Computed values

compound & space group & experiment & functional & calculated band gap by G0W0 [eV] \\
\hline
germanium ditelluride & I$\bar{4}$2d & GeTe2 (amorphous): optical gap = 0.85 eV (film, as-deposited by vacuum evaporation, Tauc plot) & G0W0 from r²SCAN & 0.96 \\